Computed values

Calculations on the Co-Al compound CoAl$_{3}$ in Pm-3m, no. 221 (+1.5% strain applied along the [111] axis) with r²SCAN yield an average DOS within approximately ±0.2 eV of the Fermi level of 0.332 states/eV per atom, a mean magnitude of the group velocity on the Fermi surface of 5.757 10⁵ m/s, a ΔE vs. the undeformed cell of 1.720 meV per atom and a stress along the uniaxial loading direction (positive for tension) of 2.913 GPa.
With LAK, we obtain for TaWN in P3m1 an average DOS within approximately ±0.2 eV of the Fermi level of 0.595 states/eV per atom and a mean magnitude of the group velocity on the Fermi surface of 5.993 10⁵ m/s.
With GGA-PBE, we obtain for ZrPb$_{2}$O (zirconium lead oxide) in Cmmm, no. 65 an average DOS within approximately ±0.2 eV of the Fermi level of 0.622 states/eV per atom.
With vdW-DF2, we obtain for TiSi in Cmmm (+3% biaxial strain in the (100) plane, other dimensions held) an average DOS within approximately ±0.2 eV of the Fermi level of 0.678 states/eV per atom, a ΔE vs. the undeformed cell of 19.45 meV per atom and an average in-plane normal stress (+ tensile, − compressive) of 6.069 GPa.